C5H4BrCl2CuN (C2/c) | r2SCAN+rVV10 | Cu quadrupolar coupling constant CQ (absolute value): 71.8 MHz | position of the highest-frequency peak in the copper NQR spectrum: 35.9 MHz | Vzz at the Br nucleus: 76.0 ×10²¹ V/m² | asymmetry parameter of the electric field gradient at Br: 0.12 | Br quadrupolar coupling constant CQ (absolute value): 567 MHz | position of the highest-frequency peak in the bromine NQR spectrum: 284 MHz